Simulation summary

isolated HfO2(101) slab of 6 cation layers cleaved from the bulk polar orthorhombic Pmn21 phase, indexed on a 3.4 × 5.1 × 3.8 Å cell, with 1 × (OH⁻ added on the positive face and H⁺ added on the negative face) per 26 Å² cell, faces named by its polarization as cut | PBEsol on r2SCAN+rVV10 geometries (remark: not checked against measurements) | parent-crystal ΔE vs. bulk monoclinic (P21/c): 115.1 meV per cation
free-standing ZrO2 slab (parent phase: tetragonal P42/nmc, orientation: (101), cation layers: 3), (a, b, c) = (3.6, 3.6, 5.2) Å for indexing, 2:1 F-for-O exchange on both faces, 4 O replaced per face per 45 Å² cell | HSE06 on r2SCAN+rVV10 geometries (remark: not checked against measurements) | parent-crystal ΔE vs. bulk monoclinic (P21/c): 95.3 meV per cation